Computed values

crystal  symmetry  case  functional  remark  result
HfZr4O10  I4/m, tetragonal  (001) in-plane biaxial strain of +0.75%  HSE06@PBE  -  computed band gap 5.31 eV
Sb2Te3  -  2D form  optB88-vdW  -  ionization energy 5.23 eV
Hf3Si3N8  C2, monoclinic  -  HSE06@PBE  -  computed smallest direct gap 3.029 eV
ThZn4C4  I4/m, tetragonal  -  PET-OMat-S (machine-learned potential)  without LO-TO splitting  top optical phonon 531 cm-1
Mg17La2  P6_3/mmc, hexagonal  (11-20) in-plane biaxial strain of -3%  DFT-PBE  -  strain normal to the (11-20) plane 1.677 %
Li2AgAl3O6  C2/m, monoclinic  (001) in-plane biaxial strain of -2.4%  DFT-PBE  -  mean electron mass 0.47 m_e
cinnabar-type HgSe  -  (10-10) in-plane biaxial strain of +3%  r2SCAN+D3(BJ)  -  energy relative to the unstrained cell 5.493 meV/atom; mean in-plane stress, positive in tension 1.072 GPa
PbSi3C2Ge2  P3m1, trigonal  with the lattice vectors of SnSi3C2Ge2  GFN1-xTB (tight binding)  -  density of states within about 0.2 eV of the Fermi level 0.231 states/eV per atom